* Cs2ZrF6 (space group No. 225): r²SCAN magnetic moment 0.00 μ_B/atom
* MgVO3 (space group No. 141), element: V: PBEsol+U+V (U and V by linear response) band gap calculated with PBEsol+U+V 4.41 eV
* Cs4BeP2 (space group C2/m): r2SCAN+rVV10 average volume per atom 35.8 Å³ per atom
* Ba2Ag9Al8 (space group No. 166): r²SCAN average volume per atom 19.6 Å³ per atom
* C3Sb (space group No. 164): r2SCAN+rVV10 shear elastic modulus 50 GPa, Young's modulus of elasticity 121 GPa
* 3R-ZrCl2 (space group No. 160): r2SCAN+D3 mass per unit volume 4.19 g cm⁻³, decomposition energy (negative if stable) -103 meV per atom
* Cu2Mg2Se2S (space group No. 156): HSEsol magnetic moment 0.00 μ_B/atom
* CeRu4Al3 (space group Im-3m): r²SCAN ΔH_f -0.58 eV per atom